First-principles data

formula; space group; case; method; result
orthorhombic Zn₃V₂O₈; Cmce; point defect Au_Zn (site 2 of 2), site fraction 1/6; GGA-PBEsol; substitution energy 4.5 eV
monoclinic Y₃Pt₂Ni; P2₁/m; -; r2SCAN-L; density of states within about 0.4 eV of the Fermi level 0.652 states/eV per atom
monoclinic Zn₂ZrSn₃O₁₀; Cm; -; rigid-ion Morse (force field); bulk modulus 148 GPa
tetragonal Sr₂CaBN₃; P4/mmm; (110) face, film 5.2 angstroms in thickness; HISS; calculated band gap 2.1 eV
trigonal Li₂PdBr₆; P-31m; free-standing 2D crystal, 4-layer; LDA; cleavage energy 0.1 J/m2
CoI3; C2/m; -; BEEF-vdW; "calculated widest gap near the Fermi level 0.637 eV; calculated gap between filled and empty levels 0.637 eV"
rhombohedral La₅NS₄; R-3m; (100) face, film 13.6 angstroms in thickness; HISS; calculated band gap 0.0 eV
orthorhombic Cu₂GeTe₃; Imm2; (010) face, film 6.3 angstroms in thickness; r²SCAN; work function 4.8 eV